DFT results

formula	symmetry	method	volumetric expansion from zero-point vibrations relative to the static lattice [% of volume]	mean atomic volume V_at (T = 300 K) [Å^3/atom]	density at room temperature [g/cc]	bulk modulus K_0 in the static approximation [GPa]	inverse compressibility at 0 K [GPa]	inverse compressibility at room temperature [GPa]
Zr3Zn3N	Fd-3m	DFT (r2SCAN)	0.48	15.92	7.21	138	135	132